DFT results

Within PBEsol, In migration by the interstitial mechanism in HfO2 in Pca21 (path: the lowest for long-range travel along one line, charge +3) (remark: depends on the cell's size; not checked against measurements) is found to have a ΔP$_{min}$, lowest principal value of the transition-state elastic dipole tensor less the orientational average of the ground-state one (P > 0 for expansion) of -13.3 eV, an intermediate principal value of the saddle-point elastic dipole tensor relative to the orientation-averaged ground state (positive = expansive) of 0.9 eV and a largest principal value of the saddle-point elastic dipole tensor relative to the orientationally averaged ground-state dipole tensor (positive for lattice expansion) of 20.8 eV.
F_O in a-InGaZnO$_{4}$ (cooling rate 270 K/ps) (threefold O site in the pristine host, with Ga at 1.82 Å and In at 2.14 and 2.32 Å) was studied in HSE06 (relaxed in HSE06) (remark: a learned potential made the glass; not checked against measurements; one site in one model), where its (-/+) CTL below the CBM equals -0.71 eV.
Within B2GP-PLYP-D3(BJ)//ωB97X-D3(BJ), dissociative electron capture by Al(PH$_{3}$) in the gas phase to form Al⁻ and PH$_{3}$ (remark: not checked against measurements) is found to have a thermodynamic energy threshold E$_{thr}$ at 0 K of 0.01 eV.
interstitial F in a stack with an a-HfO$_{2}$ dielectric and Ru(0001) top and bottom electrodes (at a depth of 2.7 Å into the electrode from interface 1, 10.5×10¹³ cm⁻²) was studied in LAK (remark: one site in one model; only its sign was checked against measurements), where its electron barrier shift (positive for an increase in effective work function) equals 0.04 eV.